Simulation summary

Within r2SCAN, the Σ51 (551)[1-10] symmetric tilt grain boundary in rock-salt TiC is found to have a minimum C-C internuclear distance of 1.33 Å, a shortest carbon-titanium distance of 2.00 Å and a minimum Ti-Ti internuclear distance of 2.75 Å.
Within r2SCAN, the Σ7 (321)[-111] symmetric tilt grain boundary in diamond-cubic C is found to have a distance of closest approach between C atoms of 1.47 Å.
Within r2SCAN, the (21-32) twin boundary in WC-type WC is found to have a minimum C-C internuclear distance of 1.44 Å, a shortest carbon-tungsten distance of 2.10 Å and a minimum W-W internuclear distance of 2.57 Å.